First-principles data

Crystal  Symmetry  Case  Method  Density of electronic states g(E) within roughly 0.4 eV on either side of the Fermi level [states/eV per atom]
SrMgPt$_2$Zn  No. 119  neutral Zn$_{\mathrm{Pt}}$, supercell size: 25 atoms  r2SCAN+SOC  0.371